Computed values

crystal & space group & case & method & remark & isotropic ⁹¹Zr hyperfine coupling a [MHz] \\
\hline
monoclinic ZrO2 & P21/c & Cl on O's site next to F on O's site, charge +1, spin 1/2, on the O site with 3 Zr at a mean 2.09 Å and the O site with 3 Zr at a mean 2.09 Å, about C1 symmetry, nucleus: Zr with 5 O at 2.11 to 2.21 Å, 1 F at 2.30 Å and 1 Cl at 2.45 Å, with the most spin & PBEsol on HSE06 geometries & hardly checked against measurements for such a metal; much of the isotropic part may be the PAW potential's error; the isotropic part is numerically unsure by about 3 MHz; the orbital term is left out, and may be large; the isotropic part lacks core polarization & 51.8 \\